{"compound": "Ba3GaO", "space_group": "Pm-3m", "system": "(211) surface", "method": "r2SCAN", "surface energy per unit area [J m⁻²]": 0.45}
{"compound": "Fe4Co", "space_group": "I4/m", "system": "(101) surface", "method": "r2SCAN", "surface energy per unit area [J m⁻²]": 2.79}
{"compound": "LiPdSb", "space_group": "P63/mmc", "system": "(0001) surface", "method": "PBEsol", "surface energy per unit area [J m⁻²]": 0.56}
{"compound": "Ga7BN8", "space_group": "Cm", "system": "(010) surface plane", "method": "r2SCAN", "surface energy per unit area [J m⁻²]": 2.28}
{"compound": "powellite (CaMoO4)", "system": "(101) surface plane", "method": "r2SCAN", "surface energy per unit area [J m⁻²]": 0.67}
{"compound": "Lu3Cu3Ga8", "space_group": "Immm", "system": "(130) surface plane", "method": "r2SCAN", "surface energy per unit area [J m⁻²]": 1.17}
{"compound": "Ti2Be3Zn", "space_group": "P63/mmc", "system": "(20-21) surface plane", "method": "r2SCAN", "surface energy per unit area [J m⁻²]": 2.28}
{"compound": "Mn3Pt7", "space_group": "C2/m", "system": "(001) surface plane", "method": "r2SCAN", "surface energy per unit area [J m⁻²]": 2.08}
{"compound": "NbAl2", "space_group": "P63/mmc", "system": "(11-22) surface plane", "method": "r2SCAN", "surface energy per unit area [J m⁻²]": 1.50}
{"compound": "InGa15Te8Se32", "space_group": "I-4", "system": "(130) surface plane", "method": "r2SCAN", "remark": "may be polar", "surface energy per unit area [J m⁻²]": 0.30}
{"compound": "Zn2Si2SbAs3", "space_group": "C2", "system": "(001) surface", "method": "r2SCAN+rVV10", "surface energy per unit area [J m⁻²]": 0.81}
{"compound": "HfRhCu2", "space_group": "I4/mmm", "system": "(111) surface plane", "method": "r2SCAN", "surface energy per unit area [J m⁻²]": 2.08}
{"compound": "Ba3PdAs2", "space_group": "Pnma", "system": "(101) surface plane", "method": "r2SCAN+rVV10", "surface energy per unit area [J m⁻²]": 0.52}
{"compound": "TcFe4", "space_group": "Fmmm", "system": "(100) surface", "method": "r2SCAN", "surface energy per unit area [J m⁻²]": 2.63}
{"compound": "InMoO3", "space_group": "P21/m", "system": "(10-1) surface plane", "method": "r2SCAN+U+rVV10", "surface energy per unit area [J m⁻²]": 1.14}
{"compound": "ErTi2Fe9", "space_group": "R-3m", "system": "(01-12) surface plane", "method": "r2SCAN", "surface energy per unit area [J m⁻²]": 2.31}
{"compound": "TlAg2GaTe4", "space_group": "I-4", "system": "(132) surface plane", "method": "r2SCAN+rVV10", "remark": "may be polar", "surface energy per unit area [J m⁻²]": 0.44}
{"compound": "Ta3WRu", "space_group": "Cmcm", "system": "(100) surface plane", "method": "r2SCAN", "surface energy per unit area [J m⁻²]": 3.06}
{"compound": "AlVO3", "space_group": "R-3", "system": "(001) surface", "method": "r2SCAN+U+rVV10", "surface energy per unit area [J m⁻²]": 1.98}
{"compound": "Ba2YInTe5", "space_group": "Cmc21", "system": "(021) surface plane", "method": "r2SCAN", "remark": "perhaps lowered by a distortion", "surface energy per unit area [J m⁻²]": 0.41}
{"compound": "Cu2GeTeSe2", "space_group": "Imm2", "system": "(101) surface plane", "method": "r2SCAN+rVV10", "surface energy per unit area [J m⁻²]": 0.48}
{"compound": "Ba5Nb2O10", "space_group": "Cmc21", "system": "(110) surface plane", "method": "r2SCAN", "surface energy per unit area [J m⁻²]": 0.76}
{"compound": "NbRuP", "space_group": "Pnma", "system": "(210) surface plane", "method": "r2SCAN", "surface energy per unit area [J m⁻²]": 2.14}
{"compound": "FeCo2", "space_group": "I4/mmm", "system": "(103) surface plane", "method": "r2SCAN", "surface energy per unit area [J m⁻²]": 2.60}
{"compound": "VTe2I2", "space_group": "C2/m", "system": "(010) surface plane", "method": "r2SCAN+D4", "surface energy per unit area [J m⁻²]": 0.15}
{"compound": "Li3Cu2O4", "space_group": "C2/m", "system": "(001) surface", "method": "r2SCAN", "surface energy per unit area [J m⁻²]": 0.51}
{"compound": "chalcopyrite CdGeP2", "space_group": "I-42d", "system": "(102) surface plane", "method": "r2SCAN", "surface energy per unit area [J m⁻²]": 0.74}
{"compound": "BePt17O36", "space_group": "P-3m1", "system": "(0001) surface", "method": "r2SCAN+rVV10", "surface energy per unit area [J m⁻²]": 0.23}
{"compound": "Ca3Al3SbSi2O14", "space_group": "P321", "system": "(01-11) surface", "method": "r2SCAN", "remark": "may be polar", "surface energy per unit area [J m⁻²]": 1.47}
{"compound": "MgNiIn", "space_group": "P63/mmc", "system": "(0001) surface, no spin", "method": "r2SCAN", "surface energy per unit area [J m⁻²]": 0.98}
{"compound": "K2CO3", "space_group": "P21/c", "system": "(001) surface plane", "method": "r2SCAN+rVV10", "surface energy per unit area [J m⁻²]": 0.42}
{"compound": "SrCu4As2", "space_group": "R-3m", "system": "(10-17) surface plane", "method": "r2SCAN", "surface energy per unit area [J m⁻²]": 0.81}